Crystal & Space group & System & Functional & Remark & Result \\
\hline
CoTi2 & Fm-3m & - & optB88-vdW & - & elastic constant C44 0.40 GPa; Poisson's ratio (Hill average) 0.454 \\
CTe3S & Cm & - & MS2 & - & density of states within about 0.2 eV of the Fermi level 0.235 states/eV per atom \\
Ca2NF & P-3m1 & - & PET-MAD-S 1.6+D3(BJ) (machine-learned potential) & - & volume 15 Å³ per atom \\
PbZrNBi & P3m1 & - & PET-OMAD-S (machine-learned potential) & - & volume 24 Å³ per atom \\
In3AlO6 & R3 & -1.6% uniaxial strain along [0001] & PBE & - & lattice constant a 5.404 Å; lattice constant c 14.02 Å; density 6.567 g/cm³; mean distance to the nearest neighbour 2.014 Å; shortest distance from Al to its first shell of neighbours 1.936 Å; longest distance from Al to its first shell of neighbours 2.001 Å \\
MnFeSe2 & P-3m1 & -2.4% [0001] uniaxial strain & PBE & - & mean transverse strain 0.721 % \\
W2IrAg & Pmm2 & under 3 GPa & PBE & - & lattice constant a 2.774 Å; lattice constant b 4.519 Å; lattice constant c 4.947 Å; density 17.88 g/cm³; mean distance to the nearest neighbour 2.771 Å; shortest distance from Ir to its first shell of neighbours 2.774 Å \\
λ-NdBO3 & - & under 3 GPa & r2SCAN & - & net moment 0.6 μB per atom \\
TaNb5Mo6Al4 & C2 & under biaxial strain of -2.4% in the (001) plane & r2SCAN & - & density of states within about 0.4 eV of the Fermi level 0.779 states/eV per atom; energy relative to the unstrained cell 27.23 meV/atom; mean in-plane stress, positive in tension -11.33 GPa \\
Sc2InAlN4 & P2/m & under biaxial strain of -3% in the (010) plane & PBE & - & lattice constant a 5.241 Å; lattice constant b 3.244 Å; lattice constant c 5.354 Å; density 5.571 g/cm³; mean distance to the nearest neighbour 2.129 Å; shortest distance from N to its first shell of neighbours 2.062 Å \\
ScGaZnO4 & R3m & - & PBEsol & - & lowest optical phonon at the zone centre (negative if imaginary) 102.5 cm⁻¹ \\
LiAuB2C2 & Imm2 & - & PET-OMAD-S (machine-learned potential) & without LO-TO splitting & top optical phonon 1119 cm⁻¹ \\